DFT results

## gas-phase ligand exchange Mo((CH3)3CN)2Cl2 + Al(CH3)3 → Mo((CH3)3CN)2(CH3)Cl + Al(CH3)2Cl
ωB97X-D3(BJ) results
Mo-C distance (new bond in the first product): 2.11 Å
Mo-C Mayer bond order (new bond in the first product): 1.12
Hirshfeld charge on the Mo in the first product: 0.70 e
Al-Cl distance (new bond in the second product): 2.11 Å
Al-Cl Mayer bond order (new bond in the second product): 1.14
Hirshfeld charge on the Al in the second product: 0.58 e